Calculations on a free-standing (-111) film of 5 cation layers cut from monoclinic (P21/c) ZrO2 (with 4 × (O replaced by 2 F) on each face per 44 Å² cell) with r2SCAN+rVV10 (remark: not checked against measurements) yield a layer-averaged bond length for cation layer 1 (layer 1 outermost, both faces averaged) of 2.111 angstrom, a layer-averaged bond length for cation layer 2 (layer 1 outermost, both faces averaged) of 2.141 angstrom and a layer-averaged bond length for cation layer 3 (layer 1 outermost, both faces averaged) of 2.143 angstrom. With CCSD(T)//ωB97X-D3(BJ), we obtain for dissociative electron attachment to gas-phase TaF₃Cl₂ yielding F⁻ and TaF₂Cl₂ (remark: not checked against measurements) a reaction threshold energy from thermochemistry at 0 K of 2.39 eV. Calculations on gaseous SeCl(NHMe) (name: chloro(methylamido)selenium) with ωB97M-V without VV10//ωB97X-D3(BJ) yield a dipole moment of 2.33 D. Calculations on the second transition state in the aqueous cleavage of the Ge-F bond of [GeF5-F]²⁻ by water (3 further explicit waters, in pure water, dissociative path; at this point: Ge-O forms) with ωB97M-V/SMD//B3LYP-D4 (remark: continuum solvation is poor at so high a charge) yield an intrinsic atomic orbital (IAO) charge on the Ge center of 1.96 e, an IAO atomic charge on the departing F atom of -0.67 e and a Wiberg index of the developing Ge···O bond of 0.03. Calculations on the removal of one surface atom as InF3(g) on OH-terminated a-InGaZnO₄ (rearranged) after substitution of F for 5.2 OH per nm² (1.16 nm² cell) with RPBE//r2SCAN+rVV10 (remark: not checked against measurements; an upper bound; one patch of a glass that a learned potential made) yield an energy of removal at the most favourable site found, using surface ligands where any are needed of 3.28 eV. With RPBE//r2SCAN+rVV10, we obtain for the ligand transfer F* + SiCl4 → Cl* + SiFCl3, which hands Cl to a top Al atom (originally bonded to 3 O and 3 F; already with 1 Cl in place of as many F) on fluorinated alpha-Al₂O₃(0001), 15.3 F/nm² (1.37 nm² cell) (remark: r2SCAN+rVV10 missed its lab check on barriers; a higher saddle may lie on the way; a surface atom is also pulled from its site) an intrinsic barrier from the adsorbed state of 1.73 eV, a TS energy relative to separated reactants of 1.92 eV, a reverse activation energy from the adsorbed products of 0.89 eV and a highest overall barrier between any state and a later state, with the desorption step counted of 1.92 eV. Calculations on the interface between N-terminated rocksalt TaN(111) and fcc Rh(111) (listed from the bottom up, matched at 3:4 surface cells, strained by up to 0.1%, each crystal's close-packed rows turned from the last one's by 30°) with DFT (r2SCAN) (remark: an idealized interface; a lower structure may exist) yield a net charge per unit area of the bottom TaN from Bader analysis of -2.0 e/nm² and a Bader charge per area on the upper Rh (positive = electron loss) of 2.0 e/nm². Calculations on scission of surface-bound Co(CO)₂ into surface-bound Co(CO) and CO on the Co/Si termination of CoSi(100) with harmonic transition-state theory on rev-vdW-DF2 (remark: this method missed its lab check on barriers; no saddle was found on the path) yield a log10 of the rate constant of the forward reaction in s⁻¹ at 200 °C of 9.2, a log10 of the rate constant of the forward reaction in s⁻¹ at 300 °C of 10.0, a log10 of the rate constant of the forward reaction in s⁻¹ at 400 °C of 10.6 and a log₁₀(k_−1/s⁻¹), reverse step, per site with θ = 1 for each reacting adsorbate, T = 300 °C of 10.6. Calculations on the band of the antisymmetric Si-H stretch of SiH2 bonded to Ge and Si (one mode per cell) at the reacting site after the step Si2H6(g) → Si2H5* + H* (at neighbouring atoms of two dimers in one row (bare Si and bare Ge)) on bare Si(001) slab with the (2×1) reconstruction (2.4 nm² cell) with DFT-PBEsol (remark: not checked against measurements; the product may have lower forms) yield an infrared intensity per cell for polarization perpendicular to the surface of 8.8 km/mol. With r2SCAN molecular dynamics, we obtain for a recoiling Al atom in AlN in P63mc (wurtzite structure, bonded to 4 N, 192-atom cell at 0 K, kicked along [-0.7 1 -0.3 0.12], 50° from pointing at a bonded neighbour, on a line that passes 0.8 Å from the Al atom 3.0 Å ahead) (remark: not checked against measurements) a displacement threshold Td for residual damage of any type of 37.4 eV and a displacement threshold energy Ed for creating a Frenkel pair of any atom of 37.4 eV. With DD-RSH-CAM, we obtain for Zn on Y's site in cubic Y2O3 in Ia-3 (on the 24d site with 6 O neighbours at a mean 2.28 Å) a distance between Zn and its nearest neighbor O in the -1 charge state of 2.07 angstrom, a Zn off-site displacement, q = -1 of 0.18 angstrom, a distance between Zn and its nearest neighbor O in the -3 charge state of 2.04 angstrom and a Zn off-site displacement, q = -3 of 1.27 angstrom. Calculations on an S atom (in SH; bonded to H, and to Hf of the surface; accepting an H bond from O) of reacted H2S (split into SH (on Hf) and H (on O)) on bare, unpassivated (001) surface of the monoclinic polymorph of HfO₂ (coverage 0.95 per nm²) with r2SCAN+rVV10 (remark: the surface is metastable, as it has a lower form; other products may be lower) yield a bond distance R(S–H) of 1.35 angstrom, a distance from adsorbate S to the bonded surface Hf atom of 2.51 angstrom, an accepted H-bond length (H···acceptor, O donor) of 2.47 angstrom and a z coordinate relative to the highest non-hydrogen atom of the slab without adsorbate of 1.0 angstrom. With HISS, we obtain for the point defect V_C in 4H-silicon carbide (on the quasi-cubic site of C, net spin 1 μB at charge -1 and 0 μB at charge -2) (remark: one charge is never the lowest (negative U); this level is far from its measurements; such values missed their lab check) a reorganisation energy λ for q = -1, starting at the q = -2 equilibrium geometry of 0.68 eV, a SHR in charge state -1, from the geometry of charge state -2 of 24, a ħω_eff, charge state q = -1, along the -1/-2 configuration coordinate of 25 meV, a reorganisation energy λ for q = -2, starting at the q = -1 equilibrium geometry of 0.88 eV, a SHR in charge state -2, from the geometry of charge state -1 of 22 and a ħω_eff, charge state q = -2, along the -1/-2 configuration coordinate of 38 meV. Calculations on Mo(NtBu)2(NMe2)2 adsorbed on β-Si3N4(0001) with 6.0 NH2 and 6.0 NH per nm² (coverage 0.67 per nm², intact) with r2SCAN+rVV10 yield a shortest N-H···N hydrogen bond length, from surface H to acceptor N of 2.31 angstrom and a largest Mo-N bond length change, adsorbed minus free molecule of 0.014 angstrom. With RPBE + defect scattering theory, we obtain for chlorine displaced off-center from the aluminum lattice site in Pt₂Al₃ in P-3m1 (the 2d Al site) (remark: not checked against measurements) a direction-averaged residual resistivity per atomic percent in the dilute limit of 33.4 μΩ cm per at.%. Calculations on Si–N bond scission in aqueous Si(NH₂)₃-N(CH₃)SiH₃, a molecular model of SiCN, by H2O with the aid of H₃PO₄ (3 further explicit waters, etchant at 1 mol/L, associative path) with ωB97M-V/SMD//B3LYP-D4 (remark: this method missed its lab check; probably overstates the barrier, as another protonated group would leave first; rough, as its top isn't a saddle; B3LYP-D4 and ωB97M-V disagree, so the saddle may be misplaced; ωB97M-V's Si-N barriers are far below those from measured etch rates) yield an activation free energy at 25 °C (largest rise from the reactants or any earlier minimum) of 80.2 kJ/mol and a log10(k_Eyring/s⁻¹) per bond at 25 °C with 1 mol/L etchant of -1.2. Calculations on the dissociation of adsorbed Al(N(CH₃)₂)3 into adsorbed Al(N(CH₃)₂)2 and N(CH₃)₂ on Al/Sc-terminated Al₃Sc(111) with r2SCAN+rVV10//rev-vdW-DF2 (remark: this method puts whole depositions too far uphill) yield a reaction energy for separately adsorbed reactants and products of 0.04 eV. Calculations on the loss of one H atom from adsorbed C₂H₂ to the Rh(211) surface, leaving CHC* and H* with harmonic transition-state theory on r2SCAN+rVV10//rev-vdW-DF2 (remark: the same calculation in rev-vdW-DF2 missed its lab check on barriers; the slab's lower magnetic state isn't used) yield a log10 of the rate constant of the forward reaction in s⁻¹ at 200 °C of 12.7, a log10 of the rate constant of the forward reaction in s⁻¹ at 300 °C of 12.8, a log10 of the rate constant of the forward reaction in s⁻¹ at 400 °C of 12.9, a log₁₀(k_−1/s⁻¹), reverse step, per site with θ = 1 for each reacting adsorbate, T = 300 °C of 7.1 and a log10 of the reactive sticking coefficient at 300 °C of 0.0. Calculations on ion-pair production in the gas phase (e + SnCl₂I → SnCl₂⁺ + I⁻ + e) with PBE0-D3(BJ)//ωB97X-D3(BJ) (remark: not checked against measurements) yield a reaction threshold energy from thermochemistry at 0 K of 7.78 eV. With HSE06 ΔSCF on r2SCAN geometries, we obtain for C on Si's site next to Mg on Si's site in alpha-quartz SiO2 in P3221 (charge -2, atom: Mg with 4 O at 1.89 to 1.93 Å, part of the defect) (remark: such values missed their lab check, which had only other elements; the frozen core may make Mg's shifts 10 to 20% too large) a Mg 2p XPS chemical shift vs. Mg on the Si site (q = -2) of 0.51 eV. Calculations on Mg-doped rutile TiO₂ with 1 Mg replacing Ti and 1 O vacancy per 8 formula units (lowest arrangement found, (101) film clamped to the lattice of RuO2, space group P1, the ideal rutile cell's axes) with PBEsol on r2SCAN+rVV10 geometries (remark: this method missed its lab check; for one orientation of the dopants) yield an ion-clamped dielectric constant in the a direction of 6.24, a high-frequency dielectric constant along b of 6.07 and an electronic (ion-clamped) permittivity along c of 6.87. Calculations on AlN in the NaCl (B1) structure containing 12.5% zinc and 12.5% hafnium on the metal sites (stress-free, one quasi-random Al36Zn6Hf6N48 cell) with DFT-PBEsol (remark: the same calculation in HSE06 missed its lab check) yield a calculated band gap (counting any defect levels) of 1.6 eV. With RPBE on r2SCAN geometries, we obtain for P at an W site in a-WN (mean over sites) (remark: not checked against measurements; a learned potential made the glass; some hops don't start from their lowest state; sites were chosen for an easy hop of the host's atom) an energy barrier for hopping into an adjacent W vacancy of 0.80 eV. Calculations on an adlayer of C6H6 on Mo(321) (1.67 nm² cell) with r2SCAN+rVV10//rev-vdW-DF2 (remark: not checked against measurements; a forced packing, past saturation) yield an average adsorption energy per adsorbate at a coverage of 3.0 nm⁻² (negative if bound) of -2.01 eV.